Calculated properties

Calculations on LaRh6Ge3As (space group #187) with DFT-r2SCAN yield an absolute value of the nuclear quadrupole coupling constant of germanium of 38.3 MHz, a maximum germanium nuclear quadrupole resonance (NQR) frequency of 6.30 MHz, an arsenic electric field gradient (V_zz) of 1.28 ×10²¹ V/m², an asymmetry parameter of the electric field gradient at As of 0.00, an absolute value of the nuclear quadrupole coupling constant of arsenic of 9.59 MHz and a maximum arsenic nuclear quadrupole resonance (NQR) frequency of 4.80 MHz.

Calculations on Ti8Nb6Al (space group #148) with DFT-r2SCAN yield an absolute value of the nuclear quadrupole coupling constant of aluminum of 2.76 MHz and a maximum aluminum nuclear quadrupole resonance (NQR) frequency of 0.828 MHz.

With r2SCAN+rVV10, we obtain for CaLaCuTeS2 (space group #63) an absolute value of the nuclear quadrupole coupling constant of lanthanum of 37.5 MHz, a maximum lanthanum nuclear quadrupole resonance (NQR) frequency of 8.01 MHz, a copper electric field gradient (V_zz) of 2.17 ×10²¹ V/m², an asymmetry parameter of the electric field gradient at Cu of 0.61, an absolute value of the nuclear quadrupole coupling constant of copper of 11.6 MHz and a maximum copper nuclear quadrupole resonance (NQR) frequency of 6.13 MHz.

Calculations on SrMgAu11 (space group #12) with DFT-r2SCAN yield an absolute value of the nuclear quadrupole coupling constant of magnesium of 7.05 MHz and a maximum magnesium nuclear quadrupole resonance (NQR) frequency of 1.91 MHz.

With r2SCAN+U+rVV10, we obtain for TiH2Br3 (space group #194) an absolute value of the nuclear quadrupole coupling constant of hydrogen of 0.225 MHz, a maximum hydrogen nuclear quadrupole resonance (NQR) frequency of 0.169 MHz, a bromine electric field gradient (V_zz) of -16.2 ×10²¹ V/m², an asymmetry parameter of the electric field gradient at Br of 0.44, an absolute value of the nuclear quadrupole coupling constant of bromine of 121 MHz and a maximum bromine nuclear quadrupole resonance (NQR) frequency of 62.6 MHz.

Calculations on MnV3S6 (space group #182) with DFT-r2SCAN yield an absolute value of the nuclear quadrupole coupling constant of sulfur of 5.57 MHz and a maximum sulfur nuclear quadrupole resonance (NQR) frequency of 3.02 MHz.

Calculations on RbTl2AsBr6 (space group #148) with r2SCAN+rVV10 yield an absolute value of the nuclear quadrupole coupling constant of bromine of 204 MHz and a maximum bromine nuclear quadrupole resonance (NQR) frequency of 103 MHz.

Calculations on CsNiPu2Se4 (space group #63) with r2SCAN+rVV10 yield an absolute value of the nuclear quadrupole coupling constant of nickel of 34.4 MHz and a maximum nickel nuclear quadrupole resonance (NQR) frequency of 19.4 MHz.